Q: What does r2SCAN+rVV10 give for Ag5BiSeS3 [P-1, no. 2]?
A: The magnetic moment per atom is 0.0 Bohr magnetons per atom.